DFT results

DFT-r2SCAN predicts that the Al_Ni substitutional defect at the (111) twin boundary of MnP-type NiSi (0.88 solute atoms per nm²) (remark: not checked against measurements) has an energy of segregation from the same kind of site in bulk NiSi to the most stable site (negative if bound) of -1.33 eV.